First-principles data

| Crystal | Symmetry | Case | Method | Remark | Result |
|---|---|---|---|---|---|
| CrSCl | Pmmn | neutral Cu interstitial, 24-atom cell | r²SCAN+rVV10 | - | maximum atomic displacement in the host lattice 0.085 Å |
| Zn12In | I4/mmm | Ga substituting for Zn (site 3 of 3), 8.33% Ga | DFT (r2SCAN) | - | lattice parameter a 8.976 Å; c-axis lattice parameter 5.121 Å; average of the 10 shortest interatomic distances from the doping site 2.753 Å; per-atom volume change ΔV/V_0 1.713 % |
| La2Pd5Si2 | #123 | neutral lanthanum vacancy defect (Vac_{La}) (12-fold site), 36-atom cell, μ_i = μ_i(pure element) | DFT (r2SCAN) | - | formation energy 4.04 eV |
| WMo4S10 | #8 | - | rVV10 | doubtful | conduction-band effective mass 0.70 m_e |
| Sc2AuGa3 | P3m1 | (11-20) surface, 10.8 Å film | DFT (PBEsol) | - | density of states within about 0.2 eV of the Fermi energy 0.637 states/eV per atom |
| MnGaSi | I4/mmm | (101) surface, 8.7 Å film | r²SCAN+rVV10 | doubtful | density of states within about 0.2 eV of the Fermi energy 0.356 states/eV per atom; near-E_F spin polarization 28.76 %; maximum spin magnetic moment on a single atom 3.875 μB |
| MgPt7 | #225 | silver at the platinum position (Ag_{Pt}) (next to 12 Pt), site fraction 1/28 | DFT (LDA) | doubtful: it includes the strain energy of another functional's geometry | ΔE_sub 0.59 eV |
| InGa2PSb2 | #8 | - | PET-OMAD-S (machine-learned potential) | - | formation energy -0.14 eV per atom |
| Ba3In2O4S2 | I4/mmm | - | DFT (r2SCAN) | - | hole eff. mass (directional harmonic avg.) 0.615 m_e |
| Ga4Al4N7As | Cm | - | PET-OMAD-S (machine-learned potential) | - | formation energy -0.77 eV per atom |
| BaRhPtIn2 | P4/nmm | neutral Rh vacancy, 30-atom cell, from the pure elements | MACE-MPA-0 (machine-learned potential) | - | formation energy 0.38 eV |
| Ti2RhN | R-3m | - | DFT (PBEsol) | without LO-TO splitting | top zone-centre optical mode 607 1/cm |